## ScIn(AsO<sub>4</sub>)<sub>2</sub> in P2<sub>1</sub>/c
r²SCAN results
ΔH<sub>f</sub>: -2.01 eV per atom

## ZrP2O7 in Pnnm
r²SCAN results
net magnetic moment μ: 0.00 μB per atom